Calculated properties

LAK on r2SCAN geometries predicts that an O atom (bonded to 1 In and 2 Ga; 2.32 Å from the defect) at interstitial H (charge +1; as a hydroxyl; nearest metals Zn at 2.5 Å, Ga at 2.5 Å, In at 2.6 Å, In at 3.4 Å and In at 3.4 Å) in amorphous InGaZnO4 (remark: such values missed their lab check; a learned potential made the glass) has a ¹⁷O NMR quadrupolar coupling parameter C_Q of 6.21 MHz.